According to r²SCAN+D3(BJ), CdGa2As2 (space group Cmmm, no. 65) (at p = 2 GPa) has a longest Ga–neighbour distance in the first coordination sphere of 2.802 Å and a volumetric change of -2.829 %.
According to PBE, InGa3Al2N6 (space group Cm) (+1% biaxial strain in the (001) plane) has a longest Ga–neighbour distance in the first coordination sphere of 2.034 Å and an out-of-plane strain normal to (001) of -0.746 %.
At the r2SCAN level, ordered AuIn0.5Ga0.5O2 (space group C2/m, no. 12) (uniaxial strain ∥ [001]: -1%) shows a longest Ga–neighbour distance in the first coordination sphere of 2.041 Å and an average strain perpendicular to the loading direction of 0.269 %.
According to PBEsol, InGa2N2Sb (space group Imm2, no. 44) (biaxially strained by -2% in the (001) plane) has a longest Ga–neighbour distance in the first coordination sphere of 1.916 Å and an out-of-plane strain normal to (001) of 1.585 %.